First-principles data

(111)-oriented silicon in which every top surface atom carries one H atom, etch step (*Si)SiBr3 + HCl(g) → *SiH + SiBr3Cl(g) (HCl breaking the last Si-Si back bond), in-plane cell area of 1.15 nm²
functional: transition-state theory on RPBE//r²SCAN+rVV10
remark: r2SCAN+rVV10 missed its lab check on barriers
log10 of the rate of crossing the barrier in s⁻¹ (from the gas at 1 Torr, per free site, 25 °C): -35.9
log10 of the rate of crossing the barrier in s⁻¹ (from the gas at 1 Torr, per free site, 250 °C): -19.3
log10 of the rate of crossing the barrier in s⁻¹ (from the gas at 1 Torr, per free site, 600 °C): -10.3